With r²SCAN, we obtain for Hf3Rh5 on AlN(000-1) an interface energy of 2.25 J/m².
Calculations on the Si(111)–IrSi interface, with interfacial Ge with r²SCAN yield an interface energy of 0.86 J/m².
Calculations on the InP(110)–TaNi₂ interface with r²SCAN yield an interface energy of 0.87 J/m².
Calculations on the Si(110)–PtSi interface with r²SCAN yield an interface energy of 0.78 J/m².
Calculations on the CdS(101̄0)–MgRh interface with r²SCAN yield an interface energy of 0.05 J/m².
Calculations on the 6H-SiC(0001)–Au interface with r²SCAN yield an interface energy of 1.37 J/m².
With r²SCAN, we obtain for the Si(110)–α-FeSi₂ interface, with interfacial Mg an interface energy of 1.06 J/m².
Calculations on the α-Ga₂O₃(0001)–RhIn interface with r²SCAN yield an interface energy of 0.63 J/m².
Calculations on the GaN(0001)–NbB interface with r²SCAN yield an interface energy of 1.92 J/m².
With r²SCAN, we obtain for the diamond(110)–NiB interface an interface energy of 3.72 J/m².
With r²SCAN, we obtain for the InGaP₂(001)–HfN interface an interface energy of 0.98 J/m².
With r²SCAN, we obtain for the AlGaN₂(0001̄)–MgCu₂ interface an interface energy of 1.40 J/m².
Calculations on the Si(001)–ErSi interface, with interfacial Ag with r²SCAN yield an interface energy of 0.97 J/m².
With r²SCAN, we obtain for the 4H-SiC(0001)–Re interface an interface energy of 1.84 J/m².
With r²SCAN, we obtain for the InP(001)–ScCu₂Ga interface an interface energy of -0.14 J/m².
With r²SCAN, we obtain for the InGaAs₂(001)–ZrAl₃ interface an interface energy of 0.74 J/m².